- GeO4Pb [I41/a]: r2SCAN+rVV10 formation energy from the elements -1.4 eV per atom
- InNa2Pd2 [Immm]: r2SCAN+rVV10 formation energy from the elements -0.2 eV per atom
- CoLa2NaO6 [P21/c]: r2SCAN maximum on-site magnetic moment 1.43 Bohr magnetons
- PtY [P63/mmc]: r2SCAN volume 23 Å³/atom
- Mn3Pd6Sn [C2/m]: r2SCAN formation energy from the elements -0.5 eV per atom
- CaGaS4Y4(001) [I4/m]: r2SCAN specific surface energy 0.7 J/m^2
- Na5TaWSe8 [P-4]: HSE06 calculated bandgap energy 1.8 eV
- SiTc2Ti(211) [Fm-3m]: r2SCAN specific surface energy 2.5 J/m^2
- Se2Sn2SrTe [P-3m1]: r2SCAN+rVV10 bulk modulus B 49 GPa
- CPV3 [Cmcm]: r2SCAN volume 11 Å³/atom
- In2AlBAs4 [I-4]: HSE06 formation energy from the elements -0.2 eV per atom
- Al3BO6 [Pm]: r2SCAN modulus of rigidity (G) 80 GPa, elastic modulus (E) 202 GPa